Computed values

At the r2SCAN+rVV10 level, a wurtzite-phase Al0.86B0.14N (0001) layer between two grounded N-terminated VN (111) contacts (monodomain film with 8 cation planes, chemically ordered with the minority cation in zigzag chains, lattice mismatch taken up by straining the rocksalt VN) (remark: not checked against measurements) shows a bulk value of the average out-of-plane cation–anion polar shift of 0.56 angstrom.

According to r2SCAN on HSE06 geometries, a N–N defect pair (N_O–N_O) in zircon (ZrSiO4) (charge -1, spin 1/2, about C1 symmetry, nucleus: N with 1 Si at 1.71 Å and 2 Zr at 2.16 to 2.26 Å, part of the defect and with the most spin) (remark: this charge is never the stable one; in a test radical the isotropic part was over 25% off the all-electron value) has an isotropic hyperfine parameter A_iso of ¹⁴N of 43.2 MHz and a ¹⁴N dipolar HFCC A_dip (A∥ = A_iso + 2A_dip) of 34.2 MHz.

According to optB88-vdW on rev-vdW-DF2 geometries, an ordered monolayer of the carboxylic acid C7H5F9O2 (R-COOH → RCOO* + ½ H2, R = 1H,1H,2H,2H-perfluorohexyl) on bare Ni(111) (2.75 molecules per nm², 1 per cell) (remark: not checked against measurements; uncertain by about 0.2 μB) has a Δμ_spin of the ferromagnetic slab (coated − uncoated) of 0.0 μB per molecule.

At the r2SCAN+rVV10 level, a wurtzite-phase Al0.75Y0.25N (0001) layer between two grounded Zr-terminated ZrN (111) contacts (tFE = 8 cation layers, ordered alloy (minority-cation zigzag chains), B1-ZrN strained to match the FE, single domain, abrupt electrode/FE interfaces) (remark: not checked against measurements) shows a strain normal to the interface at the film's mid-thickness, taking bulk with the same in-plane lattice as zero of 0.4 % and a bulk value of the average out-of-plane cation–anion polar shift of 0.57 angstrom.

According to PBE0-D3(BJ) on r2SCAN+rVV10 geometries, the reaction Se-Se + CH3OH → Se-OCH3 + H-Se of one molecule with one Se-Se bond in a-GeSe2 (at one 2.36 Å bond picked for a low transition state, with the attacked Se bonded to 1 Ge and 1 Se, and the leaving Se to 1 Se and 1 Ge at an angle of 101° to the bond) (remark: the same calculation in r2SCAN+rVV10 missed its lab check on reaction energies; a learned potential made the glass) has an energy change on reaction, starting from the free gas and the gas-free glass (negative when favoured) of 1.13 eV.

According to HSE06 on r2SCAN geometries, an O atom (bonded to 2 Ga and 1 Zn at 1.83 to 1.97 Å) (the higher in coupling of 2 such) in amorphous ternary oxide containing gallium and zinc in a mole ratio of 2 to 1 (pristine structure from quench run 4) (remark: such values missed their lab check; a learned potential made the glass) has an electric quadrupole coupling constant C_Q of the O-17 nucleus of 5.99 MHz.

According to ωB97M-V//r2SCAN+rVV10, the etch reaction InF3(s) + DME(g) → InF3(DME)(g) (DME = 1,2-dimethoxyethane) of InF3 in its bulk form in R-3c (remark: only r2SCAN+rVV10 has a lab check's verdict) has an overall reaction energy per atom removed of 1.76 eV.

According to one-shot HSE06 on r2SCAN+rVV10 orbitals and geometries, an unsupported 6-cation-layer (010) slab cleaved from ferroelectric o-ZrO2 (Pca21) (polar axis c, 2×1 cell, bare, doped with 1 La for Zr and 1 interstitial H per 54 Å² cell, dopants in the middle layers) (remark: not checked against measurements; the doped film is only metastable; the k-mesh can miss a band edge) has an ionisation energy on the higher-vacuum-level side of 8.81 eV, an ionization energy of the surface with the lower vacuum level of 8.24 eV, an electron affinity (EA) at the higher-vacuum-level face of 3.93 eV, an electron affinity of the surface with the lower vacuum level of 3.36 eV and a calculated band gap (counting any surface states) of 4.88 eV.

According to RPBE//rev-vdW-DF2, NO adsorbed on the MeCp-precovered Rh(111) surface (1.9 MeCp/nm²) (1.57 nm² surface supercell) (remark: the same calculation in rev-vdW-DF2 missed its lab check on clean surfaces; the clean surface's cell may differ in width) has a weakening of adsorption relative to the clean surface (positive if weaker) of 0.05 eV.

According to r2SCAN, an O atom (bonded to 3 Ga; 3.26 Å from the defect) at an O vacancy holding one H (charge +1; as H on metal; the missing O was bonded to 1 In and 2 Ga; nearest metals Ga at 1.7 Å, In at 2.2 Å, Ga at 2.4 Å, In at 3.2 Å and Ga at 3.6 Å) in amorphous ternary oxide containing indium and gallium in a mole ratio of 1 to 2 (remark: not checked against measurements; a learned potential made the glass; without the cell's charged background, about 0.2 eV higher per unit of positive charge; with the core hole its sign may differ) has an initial-state O 1s core-level binding energy shift relative to the O average in the defect-free film of 0.78 eV and an initial-state O 1s core-level binding energy shift relative to the same atom in the defect-free structure of 0.23 eV.

According to r2SCAN+rVV10, a C atom (bonded to H and 2 C; one of 2 alike) of intact adsorbed MgCp2 on bare W(110) surface (adsorbed at an areal density of 0.88/nm²) (remark: partly dissociated, with a bond stretched by over 18%) has an internuclear distance of the carbon-hydrogen bond of 1.08 angstrom, a shortest C-C bond distance of 1.37 angstrom, a longest C–C bond length of 1.44 angstrom and a z coordinate relative to the highest non-hydrogen atom of the slab without adsorbate of 3.4 angstrom.

At the r2SCAN on r2SCAN+rVV10 geometries level, a Ti atom (in C6H18N3Ti; bonded to 3 N, and to 2 O of the surface) of the adsorbed product of the step O-H* + Ti(NMe2)4 → O-Ti(NMe2)3* + HNMe2 on hydroxylated h-La2O3(0001) with 10.0 OH nm⁻² (adsorbed at an areal density of 0.83/nm²) (remark: one of several forms of this termination; the surface is metastable, as it has a lower form; the product may have lower forms; a little less sure, as it converged slowly) shows a net Bader charge of the core-ionized titanium atom, core-hole charge included of 1.89 e and a Bader electron gain ΔN of the adsorbate in response to core ionization (overestimates the transferred charge) of 0.43.

According to r2SCAN+rVV10, a C atom (bonded to 3 H and C; C-C 1.52 Å) of intact adsorbed Hf(NEtMe)4 on fluorinated m-HfO2(-111) at a coverage of 18.3 F atoms nm⁻² (adsorbed at an areal density of 0.76/nm²) (remark: the surface is metastable, as it has a lower form; a bond of the surface opens) has a shortest C–H bond length of 1.09 angstrom, a maximum bond distance r_max(C–H) of 1.10 angstrom and a z coordinate relative to the highest non-hydrogen atom of the slab without adsorbate of 2.4 angstrom.

At the r2SCAN+rVV10 level, antipolar orthorhombic (Pbca) Hf0.5Zr0.5O2 with Y on 3.12% of the cation sites and F on 1.56% of the anion sites (stress-free, one quasi-random Zr16Hf15YO63F cell) (remark: not checked against measurements) shows a smallest of the three pseudocubic lattice parameters of 5.023 angstrom, an intermediate pseudocubic lattice parameter of 5.079 angstrom and a longest cell edge in the pseudocubic setting of 5.247 angstrom.

At the r2SCAN on HSE06 geometries level, a Si–Y defect pair (Si_Zr–Y_Zr) in monoclinic zirconia in P2_1/c, no. 14 (charge 0, spin 1/2, about C1 symmetry, nucleus: Si with 4 O at 1.63 to 1.69 Å, part of the defect, 3.23 Å from the atom with the most spin) (remark: a lower, rearranged state exists) shows an atomic spin population (Voronoi partitioning) of -0.001 electrons.

According to TASK, the B_Si–H complex near the Si(001)/HfO2 interface (in amorphous HfO2, 0.0 Å from interface 1, where the upper (001) face of Si meets HfO2) (remark: one site in one model; the passivant doesn't stay bonded at the defect; includes a wider rearrangement of the stack; the same calculation in HSE06 missed its lab check) has a trap energy ET − EV for the +2/0 transition, referenced to the Si valence band of 0.19 eV.